* TiN(111) capped by 1 ML O in the next-layer N positions, with one in three O bearing H, reaction O-H* + Ru(C6H6)(chd) → O-Ru(chd)(C6H6·H)* (Ru(C6H6)(chd) = (benzene)(1,3-cyclohexadiene)ruthenium), 0.93 nm² cell, gas at 10 Pa: transition-state theory on optB88-vdW//r2SCAN+rVV10 (remark: r2SCAN+rVV10 missed its lab check on sticking probabilities; the product can fall back, so it assumes a further step that takes 1 s; with estimated vibrations) log10 of the net turnover frequency in s⁻¹ at 150 °C, neglecting competing reactions -21.5, log10 of the net turnover frequency in s⁻¹ at 250 °C, neglecting competing reactions -20.2, log10 of the net turnover frequency in s⁻¹ at 350 °C, neglecting competing reactions -19.3, log10 of the net turnover frequency in s⁻¹ at 450 °C, neglecting competing reactions -18.6